First-principles data

| Crystal | Case | Functional | Remark | Stable charge across the gap of Si [e] |
|---|---|---|---|---|
| interstitial H near the interface of Hf0.5Zr0.5O2/SiO2 on Si(001) | 3.1 Å into the amorphous Hf0.5Zr0.5O2 from interface 2, the first interface of SiO2 with Hf0.5Zr0.5O2, bonded to 1 O at charge +1, bonded to 2 Hf + 1 Zr at charge -1 | hybrid DFT (HSE06) | one site in one model; shallow levels aren't counted | 1 |
| regular Si-Si bond with added H and F near the interface of SiO2 on Si(001) (model 2) | in the silicon, 1.9 Å away from interface 1 | hybrid DFT (HSE06) | one site in one model; shallow levels aren't counted | 0.00 |
| near-interface O vacancy in Si4O5N2/Si(001) | 1.5 angstroms inside the Si4O5N2 (amorphous) from interface 1 | TASK | one site in one model; shallow levels aren't counted | 0.00 |